Calculated properties

## InGaAl3P5 in Cm, neutral P vacancy (site 3 of 5), 30-atom cell
r2SCAN results
average outward movement of the atoms coordinating the defect site: -0.159 Å
largest displacement of a host atom: 0.338 Å

## monoclinic Sn2CuPdLa(010) slab in P21/m, 13.4 Å film
HSE06 results
calculated band gap: 0.00 eV

## monoclinic Mg2HgBe3Te6 in Cm
HSE06 results
a-axis lattice constant: 7.344 Å
cell length b: 4.249 Å
c-axis length: 21.51 Å
volumetric mass density: 5.154 g/cm3
mean nearest-neighbour distance: 2.555 Å
mean separation ⟨d⟩ between magnesium and its 4 closest neighbors: 2.734 Å

## PbCdBr2I2 in C2/m, sheet, 2 layers
N12 results
electron effective mass: 0.41 mₑ

## monoclinic BiP in P2/m, neutral vacant Bi site, 32-atom cell
rMS-RPBEl results
D(E) averaged from about 0.4 eV below to about 0.4 eV above EF: 0.280 states/eV per atom

## trigonal W3TaSe6Te2 in P3m1
r2SCAN results
D(E) averaged from about 0.4 eV below to about 0.4 eV above EF: 0.217 states/eV per atom

## tetragonal Ir4Ru5 in I4/mmm
PBEsol results
cell volume per atom: 13.6 Å^3/atom

## orthorhombic TiCs2P2 in Ibam, substitutional vanadium impurity at the Ti site, 1 in 6
HSE06 results
calculated largest eigenvalue gap in the neighborhood of the Fermi level: 0.760 eV
calculated E_LUMO − E_HOMO: 0.760 eV
net spin magnetisation per cell: 1 Bohr magnetons
largest on-site spin moment: 0.941 Bohr magnetons

## NbGa in I41/amd, (110) surface, 7.7 Å film
r2SCAN results
surface energy: 1.78 J/m2

## rhombohedral AcCsS2 in R-3m
PBEsol results
cell volume per atom: 33.8 Å^3/atom

## hexagonal Ir3LuB2 in P6/mmm, substitutional Sr impurity at the Lu site, 1 in 6
r2SCAN+SOC results
D(E) averaged from about 0.4 eV below to about 0.4 eV above EF: 0.319 states/eV per atom

## Cr3CAs in Cmcm
PBEsol results
remark: not the ground state; doubtful: it relaxed to a cell whose proportions differ from the given one's by over 8%
cell volume per atom: 10.9 Å^3/atom

## WPt6Zn in P4/mmm, neutral He interstitial, 32-atom cell
HSE06 results
D(E) averaged from about 0.4 eV below to about 0.4 eV above EF: 0.352 states/eV per atom

## GaAl3N4 in P-4m2, neutral N vacancy (next to 2 Al and 2 Ga), 32-atom cell
LDA results
remark: doubtful
net spin magnetisation per cell: 0.000 Bohr magnetons
largest on-site spin moment: 0.000 Bohr magnetons

## tetragonal Ti4HfN5 in I4/mmm, substitutional Zr impurity at the Hf site, 1 in 5
TM results
remark: doubtful: it includes the strain energy of another functional's geometry
substitutional energy: 0.27 eV

## monoclinic SrCF(010) slab in C2/m, 10.2 Å film
HSE06 results
calculated Eg^dir: 4.533 eV

## monoclinic NiRb2As2 in C2/c, substitutional Co impurity at the Ni site, 1 in 6
AK13 results
net spin magnetisation per cell: 1 Bohr magnetons
largest on-site spin moment: 1.185 Bohr magnetons

## tetragonal Al2ZnSc3 in P4/mmm, substitutional Ga impurity at the Zn site, 1 in 4
HISS results
D(E) averaged from about 0.4 eV below to about 0.4 eV above EF: 0.371 states/eV per atom

## rhombohedral Ga6In2P7As in R3m, substitutional Si impurity at the Ga site (site 5 of 6), 1 in 18
WC results
remark: doubtful
calculated largest eigenvalue gap in the neighborhood of the Fermi level: 0.233 eV

## tetragonal RuMnBaP2(100) slab in I-4m2, 7.8 Å film
r2SCAN results
D(E) averaged from about 0.2 eV below to about 0.2 eV above EF: 0.514 states/eV per atom
spin polarisation in the vicinity of the Fermi level: -10.88 %
largest on-site spin moment: 3.431 Bohr magnetons

## tetragonal Al5N4P in I-4m2, neutral native N interstitial, 50-atom cell
LDA results
D(E) averaged from about 0.4 eV below to about 0.4 eV above EF: 0.065 states/eV per atom

## InCuAuHf, (110) film, about 9 Å thick
r2SCAN results
calculated band gap: 0.00 eV

## GaS in R-3m, Mo substituting for Ga, 1 in 14
TASK results
calculated E_LUMO − E_HOMO: 0.567 eV

## Ba6PtSb2 in P31m, As substituting for Sb, 1 in 6
HSE06 results
substitutional energy: 0.10 eV

## tetragonal Zn3Pd2Ti(110) slab in P4mm, 6.7 Å film
PBEsol+DMFT results
max. long-lived d moment (PM state): 0.685 Bohr magnetons
largest instantaneous d-shell magnetic moment: 1.825 Bohr magnetons
mass enhancement m*/m: 1.336

## La4Zn2O in I4/mmm
MACE-MPA-0 (machine-learned potential) results
lowest Γ-point phonon frequency excluding acoustic modes (imaginary reported as negative): 55.87 cm⁻¹

## tetragonal Zn4AuPt3 in P4/mmm
HSE06 results
remark: doubtful: it includes the strain energy of another functional's geometry
ΔHf: -0.60 eV atom⁻¹

## monoclinic SnHf2SSe5 in Cm, sheet, 1 layer
HSE06+D3 results
cleavage energy Ecl: 0.22 J/m2

## MnAs2F12 in P-1, sheet, 2 layers
HSE06 results
net magnetic moment μ: 0.33 Bohr magnetons per atom

## Cu2Ge in P4/nmm
r2SCAN results
D(E) averaged from about 0.4 eV below to about 0.4 eV above EF: 0.322 states/eV per atom

## CuC4N2H4Cl2, Zn substituting for Cu in a sheet, 1 in 4
r2SCAN results
remark: doubtful: two programs disagree under PBEsol
net spin magnetisation per cell: 3 Bohr magnetons
largest on-site spin moment: 0.617 Bohr magnetons

## monoclinic Ga4Cu2P2Se3S in C2
r2SCAN+D3(BJ)-ATM results
cell volume per atom: 20.5 Å^3/atom